rutile SnO2, Zn_Sn defect, charge +2, spin 2, about C2v symmetry, nucleus: Sn with 6 O at 2.04 to 2.07 Å, 4.71 Å from the atom with the most spin, mean of 2 alike by HSE06 (remark: a lower, rearranged state exists; the isotropic part lacks core polarization) -> isotropic component of the tin-119 hyperfine tensor 7.04 MHz, anisotropic ¹¹⁹Sn hyperfine coupling constant b (A∥ = a + 2b) 0.12 MHz